Computed values

compound & symmetry & theory & average high-frequency dielectric constant & direction-averaged n(0) \\
\hline
SrAl2Te2Se2 & Pnc2 & r2SCAN+D4 & 5.572 & 2.361 \\
CsRbSb2STe3 & P1 & r2SCAN+D3(BJ)-ATM & 6.111 & 2.472 \\